Computed values

## 4H-SiC, Si-site Cu (Cu_Si), 4H, hex. Si site, net charge -2, 1 unpaired spin, excl. free-carrier scattering, orientation avg.
r2SCAN + T-matrix and Boltzmann transport results
remark: this method missed its lab check on dopants that give free carriers; the defect's scattering is probably a little low; leaves out scattering by the defect's spin or reorientation; rough, as it's largely extrapolated to long waves; rough, as its electronic state depends on the k-points; sensitive to a small gap between the defect's levels
k_L (300 K, defect conc. 1e21 cm⁻³): 59.4 W m-1 K-1